Compound; Space group; System; Method; Remark; Result
TmNi2Si2; I4/mmm; -; SCAN; doubtful; "average DOS within approximately ±0.2 eV of the Fermi level 1.198 states/eV per atom; spin polarization near the Fermi level -46.56 %"
GdPt3; Pm-3m; -; GGA-PBEsol; -; "average DOS within approximately ±0.2 eV of the Fermi level 0.669 states/eV per atom; mean carrier speed at the Fermi energy 4.153 10⁵ m/s; spin polarization near the Fermi level -2.79 %; max. atomic spin moment ms 6.787 Bohr magnetons"
TiMoC2; R-3m; -; r²SCAN+rVV10; -; "average DOS within approximately ±0.2 eV of the Fermi level 0.305 states/eV per atom; mean carrier speed at the Fermi energy 5.611 10⁵ m/s"
MnPdTe2; P-3m1; -; GGA-PBEsol; -; "average DOS within approximately ±0.2 eV of the Fermi level 0.529 states/eV per atom; spin polarization near the Fermi level 13.40 %; max. atomic spin moment ms 3.494 Bohr magnetons"
AuIn; Pm-3m; -; WC; -; average DOS within approximately ±0.2 eV of the Fermi level 0.439 states/eV per atom
WReS4; Cm; -; DFT-LDA; -; average DOS within approximately ±0.2 eV of the Fermi level 0.460 states/eV per atom
CrFeCl4; Cm; -; vdW-DF2; -; "average DOS within approximately ±0.2 eV of the Fermi level 0.638 states/eV per atom; spin polarization near the Fermi level -58.12 %; max. atomic spin moment ms 3.859 Bohr magnetons"
Pb2CGe; Pmn21; -; revTPSS; -; average DOS within approximately ±0.2 eV of the Fermi level 0.158 states/eV per atom
TaW; Cmme; -1% biaxial strain in the (100) plane; GGA-PBEsol; -; "average DOS within approximately ±0.2 eV of the Fermi level 0.678 states/eV per atom; mean carrier speed at the Fermi energy 6.031 10⁵ m/s; elastic strain energy 3.834 meV per atom; avg. in-plane stress (+ = tension) -3.909 GPa"
SnCuO2; -; sheet, +2.4% uniaxial strain in its plane, at right angles to a shortest lattice vector, other dimensions held; revPBE+D3(BJ)+U; doubtful; average DOS within approximately ±0.2 eV of the Fermi level 0.378 states/eV per atom
ZrTi2PtSi4; Pm; -; GGA-PBE; -; average DOS within approximately ±0.2 eV of the Fermi level 0.448 states/eV per atom
NbTaSi2; Immm; -; r2SCAN meta-GGA; -; "average DOS within approximately ±0.2 eV of the Fermi level 0.436 states/eV per atom; mean carrier speed at the Fermi energy 8.058 10⁵ m/s"